Simulation summary

Task: estimate the r2SCAN on r2SCAN+rVV10 geometries result for a surface Cu atom (bonded to 9 Cu, and to As of the adsorbate; level with the adsorbate-free surface's top heavy atom; one of 3 alike) beside reacted AsCl3 (split into As (on Cu) and 3 × Cl (on Cu)) on clean Cu(111) (coverage = 1.14/nm2) (remark: other products may be lower).
Answer: ground-state Bader charge of Cu -0.02 e, Bader charge on Cu in the core-hole state, including the charge of the hole 0.48 e and highest minus lowest initial-state Cu 2p3/2 core-level shift (CLS) among like atoms 0.17 eV